{"compound": "rhombohedral Ba₃Te₂O₉", "space_group": "R3̄c", "method": "r2SCAN", "Ba-projected mean phonon frequency [cm⁻¹]": 91, "Te-projected mean phonon frequency [cm⁻¹]": 245, "O-projected mean phonon frequency [cm⁻¹]": 415}
{"compound": "tetragonal Cu₂GaAlS₄", "space_group": "I4̄", "system": "mobile electrons", "method": "r2SCAN + spin-orbit coupling", "maximum S²σ/τ at 300 K for abs(S) ≥ 100 μV/K [×10¹⁰ W/(m K² s)]": 1.9, "maximum S²σ/τ at 600 K for abs(S) ≥ 100 μV/K [×10¹⁰ W/(m K² s)]": 5.2}
{"compound": "Sr2GeSe2S2", "space_group": "Ama2", "system": "holes", "method": "HSE06 + spin-orbit coupling", "Seebeck coefficient at 300 K and a carrier concentration of 1e+18 cm⁻³ [μV/K]": 572, "Seebeck coefficient at 300 K and a carrier concentration of 1e+19 cm⁻³ [μV/K]": 378, "Seebeck coefficient at 300 K and a carrier concentration of 1e+20 cm⁻³ [μV/K]": 209, "Seebeck coefficient at 300 K and a carrier concentration of 1e+21 cm⁻³ [μV/K]": 73}
{"compound": "AuCl", "space_group": "I41/amd", "system": "electrons", "method": "HSE06 + spin-orbit coupling", "Seebeck coefficient at 900 K and a carrier concentration of 1e+18 cm⁻³ [μV/K]": -420, "Seebeck coefficient at 900 K and a carrier concentration of 1e+19 cm⁻³ [μV/K]": -230, "Seebeck coefficient at 900 K and a carrier concentration of 1e+20 cm⁻³ [μV/K]": -75}